Task: estimate the PBEsol result for TaNb₂Mo₂Rh (I4mm) (under 12 GPa).
Answer: density of states within about 0.4 eV of the Fermi level 0.667 states/eV per atom

Task: estimate the HSE06 result for Mn₂Pb (P6₃/mmc).
Answer: density of states within about 0.4 eV of the Fermi level 0.540 states/eV per atom, spin polarisation near the Fermi level -40.02 % and largest spin moment on one atom 4.525 μB